compound  symmetry  case  method  remark  minimum xenon ion kinetic energy to reach the recoil threshold for any stable defect [eV]  minimum electron kinetic energy to reach the recoil threshold for any residual lattice damage [keV]
cubic AlAs  F-43m, #216  Al primary knock-on atom (PKA), PKA coordinated by 4 As, 144-atom supercell, 0 K, recoil direction [-1 -0.72 0.65], 11° from the direction to a bonded neighbor, impact parameter 0.5 Å with the As atom 2.4 Å ahead  r2SCAN molecular dynamics  not checked against measurements; from the kinematics of one head-on collision with a free atom  38.2  219
hexagonal AlN  P63mc, #186  Al primary knock-on atom (PKA), wurtzite lattice, 4 N nearest neighbours, simulation cell of 192 atoms at 0 K, initial velocity at roughly 3° to [0001] and 3° to the direction towards a bonded neighbour, along a line passing 0.1 Å from the N atom 1.9 Å in front  r2SCAN molecular dynamics  not checked against measurements; from the kinematics of one head-on collision with a free atom  180  731
Sb2Te3  -  Te primary knock-on atom (PKA), tetradymite structure, site with 3 Sb neighbours, 140 atoms, T = 0 K, r2SCAN+rVV10 lattice, knock-on along [-1 0.34 0.66 -0.45] at 100° to the closest bond direction, path passing 1.7 Å from the Te atom 3.5 Å ahead  r2SCAN molecular dynamics  not checked against measurements; the damage lies in a narrow window, as a stronger kick left none; from the kinematics of one head-on collision with a free atom  16.4  601
ordered In0.5Ga0.5As  -  Ga primary knock-on atom (PKA), CuAu-ordered zinc blende, PKA bonded to 4 As, 144-atom supercell, 0 K, recoil along [0.32 -1 -0.62], 23° from the nearest bond direction, impact parameter 1.0 Å to the As atom 2.3 Å ahead  r2SCAN molecular dynamics  not checked against measurements; from the kinematics of one head-on collision with a free atom  26.2  504